Calculated properties

Crystal, Case, Method, Remark, Aluminum 2p3/2 electron binding energy below the Fermi level after calibration against a single experimental peak [eV], ΔBE(Al 2p3/2) vs. the substrate peak [eV]
bare Al(111) surface, "surface Al atom (bonded to 9 Al, and to Mo of the adsorbate; 0.2 Å below the adsorbate-free surface's top heavy atom) beside intact adsorbed MoO2Cl2, surface coverage 0.91 nm⁻²", PBEsol ΔSCF on r²SCAN+rVV10 geometries, "its lab check passed, but had no case like this; partly dissociated, with a bond stretched by over 18%; at best metastable, as a reacted form is lower", 72.23, -0.41